Calculated properties

polar Pca2₁ Hf0.5Zr0.5O2 containing Mg on 6.25% of cation sites together with compensating O-site vacancies on 3.12% of O sites, (001)-oriented film at +2% epitaxial strain, biaxial, one Hf15Zr15Mg2O62 special quasirandom structure, uniform switching through the t-phase; LDA (remark: not checked against measurements; the tetragonal structure is distorted); polarization reversal barrier 31.4 meV per formula unit; energy difference between the reversed and initial states at fixed dopant positions 3.1 meV per formula unit; ferroelectric polarization P_s along c, half of the total reversal 2P_s 43.7 μC/cm2